At the DFT (PBEsol) level, Cd substituting for In in AgInSn in F-43m (1 in 8) shows a substitution energy of 0.08 eV. At the r2SCAN meta-GGA level, Ta at the Ti position in inverse spinel Co2TiO4 in Imma (1 in 4) (remark: not the ground state) shows a substitution energy of 1.19 eV. At the WC level, Au at the Pd position in As1 Lu1 Pd1 in P31m (1 in 9) (remark: doubtful: it includes the strain energy of another functional's geometry) shows a substitution energy of 1.12 eV. According to HSE06 hybrid DFT, Hf substituting for Sc in MgY2ScC in P4/mmm (1 in 6) has a substitution energy of 0.10 eV. According to DFT-LDA, Pd at the Au position in Ag1 Au1 Ca2 in Fm-3m (1 in 8) (remark: doubtful: it includes the strain energy of another functional's geometry) has a substitution energy of 0.37 eV. According to DFT (PBEsol), Hf at the Nb position (site 1 of 2) in Nb1 Rh1 in P2/m (1 in 12) has a substitution energy of -0.58 eV. According to DFT (PBEsol), Ga substituting for Si in Pt2Co2SiGe in P4mm (1 in 4) has a substitution energy of 1.19 eV. According to DFT (PBEsol), Ag substituting for Si in Cu2ZnSiSe4 in Pmn21 (1 in 4) has a substitution energy of 1.94 eV. At the r2SCAN+rVV10 level, Pd at the Pt position in Na1 O4 Pt3 in Pm-3n (1 in 12) shows a substitution energy of -0.04 eV. According to DFT-LDA, Cd at the Sb position in As2 Sb1 Sn1 in R3m (1 in 7) (remark: doubtful: it includes the strain energy of another functional's geometry) has a substitution energy of -0.17 eV. According to r2SCAN meta-GGA, Sb at the Si position in In6 N8 Si1 Zn1 in P-42m (1 in 4) (remark: doubtful) has a substitution energy of 4.18 eV. According to HSE06 hybrid DFT, Pb at the Ga position (site 3 of 7) in As4 Ga7 P2 Sb1 in R3m (1 in 21) (remark: doubtful: it includes the strain energy of another functional's geometry) has a substitution energy of 2.25 eV. At the r2SCAN+D3(BJ)-ATM level, Cl at the Te position in S1 Te1 W1 in P-6m2 (1 in 8) shows a substitution energy of -0.76 eV. According to r2SCAN meta-GGA, As at the Sb position (site 2 of 3) in Al1 In5 Sb6 in P-4m2 (1 in 24) has a substitution energy of -0.24 eV. At the HSE06 hybrid DFT level, substitutional Sb in bcc V (1 in 32) (remark: doubtful: it includes the strain energy of another functional's geometry) shows a substitution energy of -1.61 eV. According to GAM, Bi at the Te position (site 6 of 8) in Cd3 Hg5 Te8 in Cm (1 in 16) (remark: doubtful: it includes the strain energy of another functional's geometry) has a substitution energy of 1.27 eV.